MoOF4 adsorbed on Mo(110) precovered with 10.7 Si per nm², 1.12 nm² cell by r²SCAN+rVV10//rev-vdW-DF2 (remark: the same calculation in rev-vdW-DF2 missed its lab check on clean surfaces; it may split as it lands; it binds differently on the clean surface) => change in adsorption energy relative to the clean surface (positive = weaker binding) 2.98 eV